Computed values

rhombohedral NaLaSe₂ (No. 166) was studied in a fit to the RPA's screening (on r2SCAN's bands), where its inverse range of the screening equals 1.18 Å⁻¹.

monoclinic BAsO₃ (No. 9) was studied in a fit to the RPA's screening (on r2SCAN's bands), where its inverse range of the screening equals 1.33 Å⁻¹.

cubic caesium potassium antimonide was studied in a fit to the RPA's screening (on r2SCAN's bands), where its inverse range of the screening equals 1.07 Å⁻¹.

Within a fit to the RPA's screening (on r2SCAN's bands), rhombohedral Ba₂TiPoO₆ (No. 148) is found to have an inverse range of the screening of 1.38 Å⁻¹.

Within a fit to the RPA's screening (on r2SCAN's bands), orthorhombic KCaI₃ (potassium calcium triiodide) (No. 63) is found to have an inverse range of the screening of 1.17 Å⁻¹.

cubic Ca₃AsBr₃ (No. 221) was studied in a fit to the RPA's screening (on r2SCAN's bands), where its inverse range of the screening equals 1.18 Å⁻¹.

Within a fit to the RPA's screening (on r2SCAN's bands), ThVN3 (R3c) is found to have an inverse range of the screening of 1.49 Å⁻¹.

rhombohedral Cd₄N₂Te (No. 146) was studied in a fit to the RPA's screening (on r2SCAN's bands), where its inverse range of the screening equals 1.10 Å⁻¹.

Within a fit to the RPA's screening (on r2SCAN's bands), Ca4CdO5 (I4/m) is found to have an inverse range of the screening of 1.44 Å⁻¹.

orthorhombic Na₃AgS₂ (No. 72) was studied in a fit to the RPA's screening (on r2SCAN's bands), where its inverse range of the screening equals 1.14 Å⁻¹.

Within a fit to the RPA's screening (on r2SCAN's bands), tetragonal AgInTe₂ (silver indium ditelluride) (No. 115) is found to have an inverse range of the screening of 1.13 Å⁻¹.

Within a fit to the RPA's screening (on r2SCAN's bands), chalcopyrite cadmium silicon diarsenide is found to have an inverse range of the screening of 1.20 Å⁻¹.

Cs3SbTe3 (R3m) was studied in a fit to the RPA's screening (on r2SCAN's bands), where its inverse range of the screening equals 1.10 Å⁻¹.

orthorhombic AgBiSCl₂ (No. 63) was studied in a fit to the RPA's screening (on r2SCAN's bands), where its inverse range of the screening equals 1.26 Å⁻¹.

Within a fit to the RPA's screening (on r2SCAN's bands), rhombohedral LiAsTe₂ (No. 166) is found to have an inverse range of the screening of 1.16 Å⁻¹.

Within a fit to the RPA's screening (on r2SCAN's bands), hexagonal germanium(IV) oxide is found to have an inverse range of the screening of 1.38 Å⁻¹.

Li2Ge3ON4 (Cm) was studied in a fit to the RPA's screening (on r2SCAN's bands), where its inverse range of the screening equals 1.38 Å⁻¹.

orthorhombic LiGaTeCl₂ (No. 31) was studied in a fit to the RPA's screening (on r2SCAN's bands), where its inverse range of the screening equals 1.15 Å⁻¹.

Within a fit to the RPA's screening (on r2SCAN's bands), rhombohedral Na₅Br₂Cl₃ (No. 166) is found to have an inverse range of the screening of 1.21 Å⁻¹.

Rb2SeI2Cl4 (I4/m) was studied in a fit to the RPA's screening (on r2SCAN's bands), where its inverse range of the screening equals 1.16 Å⁻¹.

Within a fit to the RPA's screening (on r2SCAN's bands), defect chalcopyrite HgGa2S4 (I-4) is found to have an inverse range of the screening of 1.24 Å⁻¹.

tetragonal MgGa₂Te₄ (No. 111) was studied in a fit to the RPA's screening (on r2SCAN's bands), where its inverse range of the screening equals 1.14 Å⁻¹.

rhombohedral KCd₄P₃ (No. 166) was studied in a fit to the RPA's screening (on r2SCAN's bands), where its inverse range of the screening equals 1.21 Å⁻¹.

Within a fit to the RPA's screening (on r2SCAN's bands), monoclinic Zn₂P₂Se₆ (zinc phosphorus triselenide) (No. 12) is found to have an inverse range of the screening of 1.23 Å⁻¹.